First-principles data

Compound, System, Theory, Remark, Electron barrier shift (positive for an increase in effective work function) [eV]
interstitial O in a stack of monoclinic HfO2(010) between Mo(110) electrodes with 5.6 more O per nm², "at interface 2, 1.5 Å away from the last atomic plane of the electrode, 9.4×10¹³ cm⁻²", HSE06, one site in one model; only its sign was checked against measurements, 0.03
O vacancy in TaN(001)/m-HfO2(001)/TaN(001), "interface #1, 4.4 Å from the electrode's outermost atomic layer, in the monoclinic phase of HfO2, CN = 3 (Hf), 7.5×10¹³/cm²", r2SCAN, one site in one model; only its sign was checked against measurements, -0.01
W on Hf's site in a stack of orthorhombic Hf0.5Zr0.5O2 between W(001) electrodes, "distance 1.7 Å to the electrode's outermost atomic plane, interface 1, bonds to 6 O, 7.5×10¹³ cm⁻²", LAK, one site in one model; the defect moves or rebonds away from this site; includes another atom's leaving its site; another form of the defect shifts it differently; only its sign was checked against measurements, 0.28
F substituting for O in an orthorhombic Hf0.5Zr0.5O2 stack between TiN(111) electrodes with 5.6 nm⁻² excess O, "1.3 Å from the outermost atomic plane of the electrode at interface 2, coordinated by 3 Ti and 1 Zr, 6.3×10¹³ cm⁻²", r2SCAN, one site in one model; the oxide holds a little charge at the Fermi level; only its sign was checked against measurements, -0.06
La on Hf's site in a stack of monoclinic HfO2(010) between TiN(001) electrodes with 7.5 more O per nm², "interface #1, 3.0 Å from the electrode's outermost atomic layer, in the monoclinic phase of HfO2, CN = 7 (O), 9.4×10¹³/cm²", LAK, one site in one model; includes another atom's leaving its site; includes a wider rearrangement of the stack; only its sign was checked against measurements, 0.27
substitutional Y at the Al site in an amorphous Al2O3 stack between Mo(110) electrodes with 6.2 extra O/nm², "distance 2.4 Å to the electrode's outermost atomic plane, interface 1, bonds to 5 O, 8.9×10¹³ cm⁻²", LAK, one site in one model; only its sign was checked against measurements, 0.04
La on Hf's site in a stack of monoclinic HfO2(010) between W(110) electrodes with 5.6 more O per nm², "2.7 Å from the electrode's outer plane at interface 1, at a site bonded to 6 O, 9.4×10¹³ per cm²", r2SCAN, one site in one model; another form of the defect shifts it differently; only its sign was checked against measurements, 0.26
interstitial F in a stack of amorphous HfO2 and amorphous SiO2 between TiN(001) electrodes with 1.7 more O per nm², "1.8 Å from the electrode's outer plane at interface 1 (with the amorphous HfO2), 8.6×10¹³ per cm²", r2SCAN, one site in one model; includes a wider rearrangement of the stack; only its sign was checked against measurements, -0.17